clean alpha-phase Al2O3(0001) substrate after Si2H6 adsorption (coverage 0.73 per nm², reacted: split into Si2H5 (on O) and H (on Al), 1 Si-H bond opened) was studied in rev-vdW-DF2//r2SCAN+rVV10 (remark: not checked against measurements; other products may be lower), where its reaction energy for chemisorption from the gas, with reaction at the surface (negative = exothermic) equals -1.31 eV.
Na_Si in α-silicon nitride (on the 6c site with 4 N neighbours at a mean 1.74 Å) was studied in HSE (remark: this charge state isn't settled), where its distance between Na and its nearest neighbor N in the +3 charge state equals 2.33 Å, its off-centre displacement of the Na atom at charge +3 equals 2.79 Å, its distance between Na and its nearest neighbor N in the 0 charge state equals 2.28 Å, its off-centre displacement of the Na atom at charge 0 equals 2.14 Å, its distance between Na and its nearest neighbor N in the -1 charge state equals 2.25 Å and its off-centre displacement of the Na atom at charge -1 equals 1.96 Å.
tungsten at the coincidence interface joining Ru(0001) to β-Si3N4(0001) (one solute atom per 1.58 nm², matched at 25:3 surface cells, rotated by 30°, Si3N4 strained by 2.6% and 2.6%) was studied in r²SCAN (remark: not checked against measurements; an idealized interface, with no sites tried inside the Si3N4; may not be fully relaxed; includes a transfer of charge that parted faces wouldn't have), where its E_seg,FS (solute, bulk Ru substitutional site to Si3N4 fracture surface, negative if bound) equals 2.48 eV.
the aqueous cleavage of the Si-N bond of Si(OH)3-NH2 (a cluster model of silicon nitride) by acid hydrolysis with H3O⁺ (4 further explicit waters, etchant at 1 mol/L, associative path) was studied in DLPNO-CCSD(T)/CBS//B3LYP-D4 plus ωB97M-V/SMD solvation (remark: this method missed its lab check; in ωB97M-V/SMD it lies below a neighboring minimum, so is no barrier from that side), where its relative free energy of the second transition structure (H transfer) at 25 °C, with the sum of the isolated reactants set to zero equals -11.2 kJ mol⁻¹.